Computed values

r²SCAN+rVV10 run on α-cristobalite SiO₂(101) with a single-silanol density of 4.9 nm⁻², band of the O-H stretch of weakly hydrogen-bonded OH bonded to Si (the lower in wavenumber of 2 such; 3 modes per cell) at the reacting site before the step O-SiMe3* + AlCl3 → O-AlCl2* + SiMe3Cl (earlier: SiMe3(NMe2) binds at O-H and loses NMe2 as HNMe2), 1.6 nm² cell (remark: such values missed their lab check in r2SCAN+rVV10) finished: harmonic freq. (intensity-weighted avg.) = 3692 cm-1, harmonic wavenumber after deuteration (H → D) = 2689 cm-1
TASK on r²SCAN geometries run on GaAs:Sn (F-43m, N_Sn = 6.9×10²⁰ cm⁻³, 3.12% of As sites), periodic array of neutral dopants, at the undoped r2SCAN lattice, no spin-orbit coupling (remark: not checked against measurements) finished: change in VBM energy due to doping, with the host atom cores as reference = 0.252 eV, remaining spectral weight at the top of the valence band = 80 %, Sn share of the VB edge = 13 %, CBM energy of the doped crystal relative to the pristine CBM, after alignment at the host cores = 0.054 eV, spectral weight retained by the conduction band edge = 89 %, tin character of the conduction band edge = 0.3 %
DFT-HSE06 run on C interstitial near the interface of SiO₂ on both c-plane faces of 4H-SiC (model no. 3), 5.4 Å into the 4H-SiC from interface 2, the C face, (000-1), of 4H-SiC against SiO2, bonded to 1 C + 2 Si at charge +2, bonded to 4 Si at charge -2 (remark: one site in one model; this method missed its lab check) finished: vertical +1 → 0 trap level referenced to the VBM of 4H-SiC = 2.07 eV, E_relax after vertical transition (+1 → 0) = 0.54 eV, vertical 0 → +1 trap level referenced to the VBM of 4H-SiC = 1.02 eV, E_relax after vertical transition (0 → +1) = 0.51 eV, mass-weighted atomic displacement on charge capture or emission, ΔQ (+1/0) = 1.3 amu^½ Å
rev-vdW-DF2 run on the reaction Ir(hfac)(CO)2* → Ir(CF3C(O)CC(CF3)O)(CO)2* + H* on Ir(211) precovered with 7.7 O per nm², 1.82 nm² cell, hfac: hexafluoroacetylacetonate (remark: the barrier may be far too high, as the path may not begin at the reactant's lowest pose) finished: C-H bond length in the transition state (breaking bond) = 1.70 Å, magnitude of the TS imaginary frequency with the slab atoms held fixed = 811 cm-1, net adsorbate charge at the transition state from Bader analysis = -0.31 e, ZPE difference between transition state and initial state = -0.21 eV
r²SCAN with semicore states run on amorphous In-Ga-Zn oxide (In:Ga:Zn = 1:1:4), 48 Zn atoms, defect-free, quenched sample 6 (remark: such values missed their lab check; a learned potential made the glass) finished: mean absolute ⁶⁷Zn quadrupolar coupling constant C_Q over all sites = 19.8 MHz, mean absolute ⁶⁷Zn quadrupolar coupling constant C_Q over the 43 sites coordinated by 4 O atoms = 19.9 MHz, mean absolute ⁶⁷Zn quadrupolar coupling constant C_Q over the 5 sites coordinated by 5 O atoms = 18.5 MHz
LAK on r²SCAN geometries run on amorphous In-Ga-Zn-O (In:Ga:Zn = 3:1:1), O atom (bonded to 2 In and 2 Zn; 3.05 Å from the defect) at interstitial H (charge +1; as a hydroxyl; nearest metals In at 2.4 Å, Zn at 2.5 Å, Zn at 2.6 Å, In at 2.6 Å and In at 2.6 Å) (remark: such values missed their lab check; a learned potential made the glass; the sign means little, as η is near 1) finished: ¹⁷O C_Q = 1.94 MHz
HSE06 ΔSCF run on a-HfO₂-coated a-In₃GaZn₂O₈, O atom (bonded to 1 H at 0.97 Å, 1 Ga at 1.90 Å and 1 In at 2.21 Å; bonded to the added H; 6.3 Å into the amorphous In3GaZn2O8 from the interface) at W on In's site with added H (charge +4; 4.5 Å into the amorphous In3GaZn2O8 from the interface) in a stack (remark: atoms' shifts narrowly missed their lab check; one small model of the interface; includes a wider rearrangement of the stack) finished: O 1s core-level shift with respect to the mean binding energy in the interior of a-In₃GaZn₂O₈ without the defect = 2.74 eV
HSE06 on r²SCAN geometries run on heavily Bi-doped 4H-SiC (P6_3mc) with 2.78% substitution on the C sublattice (1.3×10²¹ cm⁻³), periodic array of neutral dopants, site beside 4 Si (hexagonal), at the undoped r2SCAN lattice, site symmetry 3m, no spin-orbit coupling (remark: not checked against measurements; another form is close in energy, and other methods may prefer it; unreliable, as the coarse k-mesh may polarize the carriers falsely; dopant states pin the Fermi level, so the carrier count is an estimate) finished: CBM spin splitting (minority − majority) = 0.084 eV
DFT-r2SCAN run on Ca at the coincidence interface of Cu(111) with β-Si3N4(0001), one solute atom per 0.50 nm², matched at 9:1 surface cells, rotated by 0°, Si3N4 strained by -0.3% and -0.3% (remark: not checked against measurements; an idealized interface, with no sites tried inside the Si3N4) finished: lowest segregation energy, referenced to a substitutional site in bulk Cu (negative values favour segregation) = -2.33 eV
ωB97M-V/C-PCM//B3LYP-D4 run on HBr-mediated Ga–Sb bond scission in the GaSb model cluster Ga(OH)₂(H₂O)-SbH₂ in water, 3 further explicit waters, etchant at 1 mol/L, its parts already together, a path on which the metal first binds the new group (remark: this method missed its lab check; includes the metal's uptake of water; the metal may hold too few waters) finished: Gibbs free energy of the reactant complex relative to the separated reactants at 25 °C = -40.2 kJ/mol, Gibbs free energy of the first transition state (Ga-Br bond formation) relative to the separated reactants at 25 °C = -22.1 kJ/mol, Gibbs free energy of the first intermediate (bond intact, new non-water ligand on the metal) relative to the separated reactants at 25 °C = -59.2 kJ/mol, ΔG(separated reactants → TS2) at 25 °C (H transfer) = 60.3 kJ/mol, Gibbs energy of the 2nd intermediate with respect to the infinitely separated reactants at 25 °C (bond retained, new group other than water coordinated to the metal) = 34.7 kJ/mol, Gibbs free energy change from the isolated reactants to transition state 3 (gallium–antimony bond scission) at 25 °C = 23.2 kJ/mol
RPBE + harmonic transition-state theory on rescaled rev-vdW-DF2 geometries and vibrations run on N out-diffusion at Si-terminated NbSi₂(10-12), the most weakly bound atom of an adsorbed layer of 4.9 N atoms/nm² (5 per cell), with the others left on the surface, from its most stable site up to 2.15 Å deep to that on the surface (remark: not checked against measurements) finished: log₁₀(k/s⁻¹) at 200 °C = 7.9, log₁₀(k/s⁻¹) at 300 °C = 8.8, log₁₀(k/s⁻¹) at 400 °C = 9.5
DFT-r2SCAN run on amorphous InGaZnO4 (cooled at 270 K/ps), O atom (bonded to 1 In, 1 Ga and 2 Zn; 2.87 Å from the defect) at an O vacancy holding one H (charge -1; as H on metal; the missing O was bonded to 1 In, 1 Ga and 2 Zn; nearest metals Ga at 1.7 Å, Zn at 1.9 Å, In at 2.1 Å, Zn at 2.2 Å and Zn at 3.4 Å) (remark: not checked against measurements; a learned potential made the glass; metals trap two of the electrons, and in HSE06 such forms are almost never as stable as charge +1; without the cell's charged background, about 0.2 eV higher per unit of positive charge; with the core hole its sign may differ) finished: O 1s binding energy shift in the initial-state approximation, relative to the O mean in the pristine film = 0.22 eV, O 1s binding energy shift in the initial-state approximation, relative to the same atom without the defect = -0.14 eV